| compound | symmetry | system | functional | result | expt. |
|---|---|---|---|---|---|
| NiSi2 (nickel disilicide) | Pnnm, orthorhombic | - | DFT-r2SCAN | density 4.72 g/cm³; energy above competing phases 193 meV/atom; cohesive energy 4.82 eV/atom; states at Fermi level 0.28 per eV per atom | NiSi2 (Fm-3m): density 4.83 g/cm³ |
| Sc3IrGa3Ge2 | Pm, monoclinic | - | DFT-r2SCAN | density 7.26 g/cm³; energy above competing phases 65 meV/atom; cohesive energy 4.73 eV/atom; states at Fermi level 0.27 per eV per atom | - |
| ZnAl2Te4 | I-4 | - | DFT-PBEsol | density 5.00 g/cm³ | density 4.95 g/cm³ (defect chalcopyrite, structure assignment uncertain) |
| Li3LuI6 | C2, monoclinic | - | r²SCAN+rVV10 | density 4.92 g/cm³; energy above competing phases 2 meV/atom; cohesive energy 3.25 eV/atom | - |
| Tl2SeO3 (thallium selenite) | P-3m1, trigonal | - | r²SCAN+rVV10 | density 7.32 g/cm³; energy above competing phases 42 meV/atom; cohesive energy 3.55 eV/atom | - |
| HfSeS | P2_1/m, monoclinic | - | r²SCAN+rVV10 | density 6.69 g/cm³; energy above competing phases 2 meV/atom; cohesive energy 5.83 eV/atom | - |
| TbMgNi | Cmcm, orthorhombic | - | DFT-PBEsol | density 6.49 g/cm³; states at Fermi level 0.70 per eV per atom | - |
| NaAcPo2 | R-3m | - | r²SCAN+rVV10 | density 7.21 g/cm³; energy above competing phases -20 meV/atom; cohesive energy 3.86 eV/atom | - |
| Ni4Sb3Te3 | Pm, monoclinic | - | DFT-r2SCAN | density 7.53 g/cm³; cohesive energy 3.53 eV/atom; states at Fermi level 0.477 per eV per atom | - |
| Ag2SiSe3 | Cmc2_1, orthorhombic | - | r²SCAN+rVV10 | density 5.51 g/cm³; energy above competing phases 40 meV/atom; cohesive energy 3.50 eV/atom | - |
| Y3Ni2Rh2I | P-6m2 | - | r²SCAN+rVV10 | density 6.81 g/cm³; cohesive energy 5.23 eV/atom; states at Fermi level 0.694 per eV per atom | - |
| TaS2Br2 | P-1, triclinic | - | r²SCAN+rVV10 | density 5.52 g/cm³; energy above competing phases 22 meV/atom; cohesive energy 4.44 eV/atom | - |
| K3YSi2O7 | P6_3/mmc, hexagonal | - | DFT-r2SCAN | density 3.05 g/cm³; energy above competing phases -59 meV/atom; cohesive energy 5.70 eV/atom | - |
| Na2ZnO2 | Ibam, orthorhombic | - | DFT-r2SCAN | density 3.64 g/cm³; energy above competing phases 30 meV/atom; cohesive energy 3.37 eV/atom | - |
| ZrBe4Al8H | I4/mmm, tetragonal | no spin | DFT-r2SCAN | density 3.12 g/cm³; cohesive energy 3.65 eV/atom; states at Fermi level 0.41 per eV per atom | - |
| AcCuPb | P63/mmc | - | DFT-r2SCAN | density 9.77 g/cm³; energy above competing phases 8 meV/atom; cohesive energy 3.91 eV/atom; states at Fermi level 0.13 per eV per atom | - |
| KBa2VO5 | Cc | - | DFT-r2SCAN | density 4.71 g/cm³; cohesive energy 5.46 eV/atom | - |
| Ba2ThP2 | P-3m1, trigonal | - | r²SCAN+rVV10 | density 5.21 g/cm³; energy above competing phases 59 meV/atom; cohesive energy 4.85 eV/atom; states at Fermi level 0.57 per eV per atom | - |
| Cs2LiTbCl6 | Fm-3m, cubic | - | r²SCAN+rVV10 | density 3.80 g/cm³; energy above competing phases -27 meV/atom | - |
| Cs2S3 | Cmc21 | - | r²SCAN+rVV10 | density 3.60 g/cm³; energy above competing phases -38 meV/atom; cohesive energy 3.18 eV/atom | density 3.47 g/cm³ |
| BaReRuP2 | I-4m2, tetragonal | - | DFT-PBE | density 7.93 g/cm³; cohesive energy 5.42 eV/atom; states at Fermi level 0.52 per eV per atom | - |
| HgFe12O13Cl12 | Pm | - | r²SCAN+U | density 2.84 g/cm³; energy above competing phases 27 meV/atom | - |
| Sr(OH)Cl | P63mc | - | DFT-r2SCAN | density 3.13 g/cm³; energy above competing phases -49 meV/atom; cohesive energy 4.42 eV/atom | - |
| Bi2MoO6 | Fmm2, orthorhombic | - | r²SCAN+U | density 8.00 g/cm³; energy above competing phases 13 meV/atom | Bi2MoO6 (γ, koechlinite, Pca21): density 8.26 g/cm³ (pycnometry) |
| Ti6Sn2C5 | P-3m1, trigonal | - | DFT-r2SCAN | density 5.86 g/cm³; energy above competing phases 41 meV/atom; cohesive energy 6.42 eV/atom; states at Fermi level 0.17 per eV per atom | - |
| Na3AsS4 (sodium thioarsenate) | P-42_1c, tetragonal | - | DFT-PBEsol | density 2.63 g/cm³ | - |
| Pd4PtSbP | P4/mmm, tetragonal | - | DFT-r2SCAN | density 11.56 g/cm³; energy above competing phases 39 meV/atom; cohesive energy 4.44 eV/atom; states at Fermi level 0.61 per eV per atom | - |
| TmCuSb2 | P4/nmm | - | DFT-r2SCAN | density 8.91 g/cm³; energy above competing phases 23 meV/atom; states at Fermi level 0.29 per eV per atom | - |
| Li4Sc5Po6Te4 | P-3m1 | - | r²SCAN+rVV10 | density 6.40 g/cm³; energy above competing phases 18 meV/atom; cohesive energy 3.93 eV/atom; states at Fermi level 0.15 per eV per atom | - |
| LiBa2MgSi2 | P-4m2, tetragonal | - | DFT-PBE | density 3.57 g/cm³; energy above competing phases 45 meV/atom; cohesive energy 2.99 eV/atom; states at Fermi level 0.56 per eV per atom | - |
| LaAuBi | F-43m, cubic | - | DFT-r2SCAN | density 10.00 g/cm³; cohesive energy 4.06 eV/atom; states at Fermi level 0.731 per eV per atom | - |
| TlLuO2Cl2 | P2_1/m, monoclinic | - | r²SCAN+rVV10 | density 6.44 g/cm³; energy above competing phases 54 meV/atom; cohesive energy 4.66 eV/atom | - |